Calculated properties

According to HISS, C on O's site with added H near the interface of amorphous SiO2 on amorphous InGaZnO4 (model 2) (1.9 Å into the amorphous InGaZnO4 from interface 1) (remark: one site in one model; a metastable level in HSE06; the same calculation in HSE06 missed its lab check) has a (+2/+1) charge transition level above the a-InGaZnO4 VBM of 1.93 eV.